Mn₂As (P4/nmm, No. 129), uniaxial strain ε = +2% along [100] by PBEsol (remark: without LO-TO splitting) -> highest phonon wavenumber at q = 0 (without LO–TO splitting) 333 1/cm